{"formula": "K₂S₅", "sg": "P2₁2₁2₁", "case": "mobile electrons", "xc": "r2SCAN + SOC", "S at carrier concentration 1e+18 cm⁻³ and T = 600 K [uV/K]": -681, "S at carrier concentration 1e+19 cm⁻³ and T = 600 K [uV/K]": -483, "S at carrier concentration 1e+20 cm⁻³ and T = 600 K [uV/K]": -287, "S at carrier concentration 1e+21 cm⁻³ and T = 600 K [uV/K]": -103}
{"formula": "antiperovskite Ba3SnO", "sg": "Pm-3m", "case": "holes", "xc": "r2SCAN + SOC", "remark": "The undoped crystal's own electrons and holes change the coefficient by 10 μV/K or more up to 10¹⁹ per cm³ at 300 K, up to 10²⁰ at 600 K and up to 10²⁰ at 900 K, and the second set's often at heavier doping and lower temperature too. Those values hang on the overlap, and on giving electrons and holes the same relaxation time. r2SCAN can close a real gap. HSE06 gives these bands a gap of 0.04 eV", "S at carrier concentration 1e+18 cm⁻³ and T = 600 K [uV/K]": 35, "S at carrier concentration 1e+19 cm⁻³ and T = 600 K [uV/K]": 54, "S at carrier concentration 1e+20 cm⁻³ and T = 600 K [uV/K]": 104, "S at carrier concentration 1e+21 cm⁻³ and T = 600 K [uV/K]": 76}
{"formula": "Ge₂Sb₂Se₅", "sg": "P-3m1", "case": "positive charge carriers (holes)", "xc": "r2SCAN + SOC", "remark": "The undoped crystal's own electrons and holes change the coefficient by 10 μV/K or more up to 10²⁰ per cm³ at 300 K, up to 10²⁰ at 600 K and up to 10²⁰ at 900 K, and the second set's often at heavier doping and lower temperature too. Those values, of which some even have their sign reversed, hang on the overlap, and on giving electrons and holes the same relaxation time. r2SCAN can close a real gap. HSE06 gives these bands no gap", "S at carrier concentration 1e+18 cm⁻³ and T = 600 K [uV/K]": -18, "S at carrier concentration 1e+19 cm⁻³ and T = 600 K [uV/K]": -15, "S at carrier concentration 1e+20 cm⁻³ and T = 600 K [uV/K]": 16, "S at carrier concentration 1e+21 cm⁻³ and T = 600 K [uV/K]": 25}
{"formula": "SrP₂", "sg": "P2₁/c", "case": "positive charge carriers (holes)", "xc": "HSE06 + SOC", "S at carrier concentration 1e+18 cm⁻³ and T = 600 K [uV/K]": 612, "S at carrier concentration 1e+19 cm⁻³ and T = 600 K [uV/K]": 414, "S at carrier concentration 1e+20 cm⁻³ and T = 600 K [uV/K]": 222, "S at carrier concentration 1e+21 cm⁻³ and T = 600 K [uV/K]": 83}
{"formula": "scheelite-type CaSeO₄", "case": "mobile electrons", "xc": "HSE06 + SOC", "S at carrier concentration 1e+18 cm⁻³ and T = 600 K [uV/K]": -501, "S at carrier concentration 1e+19 cm⁻³ and T = 600 K [uV/K]": -305, "S at carrier concentration 1e+20 cm⁻³ and T = 600 K [uV/K]": -130}
{"formula": "K3MnCrO8", "sg": "R3m", "case": "holes", "xc": "HSE06 + SOC", "S at carrier concentration 1e+18 cm⁻³ and T = 600 K [uV/K]": 770, "S at carrier concentration 1e+19 cm⁻³ and T = 600 K [uV/K]": 572, "S at carrier concentration 1e+20 cm⁻³ and T = 600 K [uV/K]": 376, "S at carrier concentration 1e+21 cm⁻³ and T = 600 K [uV/K]": 194}
{"formula": "sulvanite-type Cu3TaSe4", "sg": "P-43m", "case": "holes", "xc": "r2SCAN + SOC", "S at carrier concentration 1e+18 cm⁻³ and T = 600 K [uV/K]": 673, "S at carrier concentration 1e+19 cm⁻³ and T = 600 K [uV/K]": 476, "S at carrier concentration 1e+20 cm⁻³ and T = 600 K [uV/K]": 284, "S at carrier concentration 1e+21 cm⁻³ and T = 600 K [uV/K]": 125}
{"formula": "ordered Sr₀.₇₅Ca₀.₂₅Se", "sg": "P4/mmm", "case": "positive charge carriers (holes)", "xc": "r2SCAN + SOC", "S at carrier concentration 1e+18 cm⁻³ and T = 600 K [uV/K]": 594, "S at carrier concentration 1e+19 cm⁻³ and T = 600 K [uV/K]": 396, "S at carrier concentration 1e+20 cm⁻³ and T = 600 K [uV/K]": 207, "S at carrier concentration 1e+21 cm⁻³ and T = 600 K [uV/K]": 74}
{"formula": "CaMoO4", "sg": "I41/amd", "case": "holes", "xc": "r2SCAN + SOC", "remark": "The holes are so heavy that they may hop rather than move in bands, which the calculation assumes", "S at carrier concentration 1e+18 cm⁻³ and T = 600 K [uV/K]": 872, "S at carrier concentration 1e+19 cm⁻³ and T = 600 K [uV/K]": 673, "S at carrier concentration 1e+20 cm⁻³ and T = 600 K [uV/K]": 475, "S at carrier concentration 1e+21 cm⁻³ and T = 600 K [uV/K]": 279}
{"formula": "orthorhombic antiperovskite Ba₃GeO", "case": "mobile electrons", "xc": "r2SCAN + SOC", "remark": "The undoped crystal's own electrons and holes change the coefficient by 10 μV/K or more up to 10¹⁸ per cm³ at 600 K and up to 10¹⁹ at 900 K, and the second set's often at heavier doping and lower temperature too. Those values hang on the gap, and on giving electrons and holes the same relaxation time. r2SCAN usually makes a gap too narrow. HSE06 gives these bands a gap of 0.57 eV", "S at carrier concentration 1e+18 cm⁻³ and T = 600 K [uV/K]": -218, "S at carrier concentration 1e+19 cm⁻³ and T = 600 K [uV/K]": -325, "S at carrier concentration 1e+20 cm⁻³ and T = 600 K [uV/K]": -171, "S at carrier concentration 1e+21 cm⁻³ and T = 600 K [uV/K]": -73}
{"formula": "ordered CaSe₀.₇₅S₀.₂₅", "sg": "P4/mmm", "case": "mobile electrons", "xc": "r2SCAN + SOC", "S at carrier concentration 1e+18 cm⁻³ and T = 600 K [uV/K]": -587, "S at carrier concentration 1e+19 cm⁻³ and T = 600 K [uV/K]": -389, "S at carrier concentration 1e+20 cm⁻³ and T = 600 K [uV/K]": -200, "S at carrier concentration 1e+21 cm⁻³ and T = 600 K [uV/K]": -64}
{"formula": "BaSe₃", "sg": "P-42₁m", "case": "mobile electrons", "xc": "HSE06 + SOC", "S at carrier concentration 1e+18 cm⁻³ and T = 600 K [uV/K]": -576, "S at carrier concentration 1e+19 cm⁻³ and T = 600 K [uV/K]": -380, "S at carrier concentration 1e+20 cm⁻³ and T = 600 K [uV/K]": -203, "S at carrier concentration 1e+21 cm⁻³ and T = 600 K [uV/K]": -98}
{"formula": "triclinic CaSi₂O₅", "case": "mobile electrons", "xc": "r2SCAN + SOC", "S at carrier concentration 1e+18 cm⁻³ and T = 600 K [uV/K]": -486, "S at carrier concentration 1e+19 cm⁻³ and T = 600 K [uV/K]": -291, "S at carrier concentration 1e+20 cm⁻³ and T = 600 K [uV/K]": -119}
{"formula": "AlVO4", "sg": "C2/m", "case": "holes", "xc": "r2SCAN + SOC", "S at carrier concentration 1e+18 cm⁻³ and T = 600 K [uV/K]": 837, "S at carrier concentration 1e+19 cm⁻³ and T = 600 K [uV/K]": 638, "S at carrier concentration 1e+20 cm⁻³ and T = 600 K [uV/K]": 440, "S at carrier concentration 1e+21 cm⁻³ and T = 600 K [uV/K]": 243}
{"formula": "V₂O₅", "sg": "C2/m", "case": "mobile electrons", "xc": "HSE06 + SOC", "S at carrier concentration 1e+18 cm⁻³ and T = 600 K [uV/K]": -731, "S at carrier concentration 1e+19 cm⁻³ and T = 600 K [uV/K]": -533, "S at carrier concentration 1e+20 cm⁻³ and T = 600 K [uV/K]": -336, "S at carrier concentration 1e+21 cm⁻³ and T = 600 K [uV/K]": -151}
{"formula": "PdZrGe", "sg": "Pnma", "case": "mobile electrons", "xc": "HSE06 + SOC", "S at carrier concentration 1e+18 cm⁻³ and T = 600 K [uV/K]": -18, "S at carrier concentration 1e+19 cm⁻³ and T = 600 K [uV/K]": -20, "S at carrier concentration 1e+20 cm⁻³ and T = 600 K [uV/K]": -35, "S at carrier concentration 1e+21 cm⁻³ and T = 600 K [uV/K]": -48}
{"formula": "Zr3SnO8", "sg": "P-43m", "case": "electrons", "xc": "r2SCAN + SOC", "S at carrier concentration 1e+18 cm⁻³ and T = 600 K [uV/K]": -781, "S at carrier concentration 1e+19 cm⁻³ and T = 600 K [uV/K]": -583, "S at carrier concentration 1e+20 cm⁻³ and T = 600 K [uV/K]": -388, "S at carrier concentration 1e+21 cm⁻³ and T = 600 K [uV/K]": -212}
{"formula": "CaAl2Sb2O7", "sg": "R32", "case": "electrons", "xc": "r2SCAN + SOC", "S at carrier concentration 1e+18 cm⁻³ and T = 600 K [uV/K]": -671, "S at carrier concentration 1e+19 cm⁻³ and T = 600 K [uV/K]": -472, "S at carrier concentration 1e+20 cm⁻³ and T = 600 K [uV/K]": -274, "S at carrier concentration 1e+21 cm⁻³ and T = 600 K [uV/K]": -87}
{"formula": "3R-ScAgO₂", "case": "positive charge carriers (holes)", "xc": "HSE06 + SOC", "S at carrier concentration 1e+18 cm⁻³ and T = 600 K [uV/K]": 788, "S at carrier concentration 1e+19 cm⁻³ and T = 600 K [uV/K]": 589, "S at carrier concentration 1e+20 cm⁻³ and T = 600 K [uV/K]": 392, "S at carrier concentration 1e+21 cm⁻³ and T = 600 K [uV/K]": 205}
{"formula": "SrZnOSe", "sg": "P63mc", "case": "holes", "xc": "r2SCAN + SOC", "S at carrier concentration 1e+18 cm⁻³ and T = 600 K [uV/K]": 585, "S at carrier concentration 1e+19 cm⁻³ and T = 600 K [uV/K]": 390, "S at carrier concentration 1e+20 cm⁻³ and T = 600 K [uV/K]": 215, "S at carrier concentration 1e+21 cm⁻³ and T = 600 K [uV/K]": 93}
{"formula": "antiperovskite AlSc₃C", "sg": "Pm-3m", "case": "positive charge carriers (holes)", "xc": "HSE06 + SOC", "S at carrier concentration 1e+18 cm⁻³ and T = 600 K [uV/K]": -34, "S at carrier concentration 1e+19 cm⁻³ and T = 600 K [uV/K]": -33, "S at carrier concentration 1e+20 cm⁻³ and T = 600 K [uV/K]": -21, "S at carrier concentration 1e+21 cm⁻³ and T = 600 K [uV/K]": 63}
{"formula": "ordered Mg₀.₂₅Zn₀.₇₅O", "sg": "Pmn2₁", "case": "mobile electrons", "xc": "HSE06 + SOC", "S at carrier concentration 1e+18 cm⁻³ and T = 600 K [uV/K]": -425, "S at carrier concentration 1e+19 cm⁻³ and T = 600 K [uV/K]": -233, "S at carrier concentration 1e+20 cm⁻³ and T = 600 K [uV/K]": -81}
{"formula": "Lu₄Sr₃O₉", "sg": "R3", "case": "mobile electrons", "xc": "r2SCAN + SOC", "S at carrier concentration 1e+18 cm⁻³ and T = 600 K [uV/K]": -475, "S at carrier concentration 1e+19 cm⁻³ and T = 600 K [uV/K]": -280, "S at carrier concentration 1e+20 cm⁻³ and T = 600 K [uV/K]": -112}
{"formula": "SnZnCu₂S₄", "sg": "P-42m", "case": "mobile electrons", "xc": "HSE06 + SOC", "S at carrier concentration 1e+18 cm⁻³ and T = 600 K [uV/K]": -454, "S at carrier concentration 1e+19 cm⁻³ and T = 600 K [uV/K]": -262, "S at carrier concentration 1e+20 cm⁻³ and T = 600 K [uV/K]": -106}